(101) surface of α-cristobalite SiO₂ with 4.9 Q³ silanols/nm², gain peak (mostly the O-H stretch of hydrogen-bonded OH bonded to Si; the higher in wavenumber of 2 such) in the infrared difference spectrum (after less before, reacting groups only, field normal to the surface, 20 cm-1 line width) of the step O-H* + SiMe3(OMe) → O-SiMe2(OMe)* + CH4, 1.6 nm² supercell by r²SCAN+rVV10 (remark: not checked against measurements; the product may have lower forms) → infrared intensity gained (per cell, as that of one line of the same height) 200 km/mol